Crystal & System & Theory & Outward displacement of the outermost Cu atoms relative to the slab centre [Å] \\
\hline
delafossite CuTaN$_2$(01$\bar{1}$5) slab & a half-occupied layer of Cu termination above TaN$_2$ & DFT (r2SCAN) & -0.72 \\